First-principles data

crystal; space group; case; method; density of states within about 0.4 eV of the Fermi level [states/eV per atom]
Ag5Y; F-43m; In_Ag defect (6-fold site), 1-in-20 replacement; HSEsol; 0.397
IrMoTiZr; F-43m; neutral H_i defect, 32-atom supercell; HISS; 0.502